DFT results

Compound	Symmetry	System	Functional	CBM depth below vacuum [eV]
Cd5S3Se2	R3m	(11-20) surface, 6.4 Å film	revPBE+D3	3.83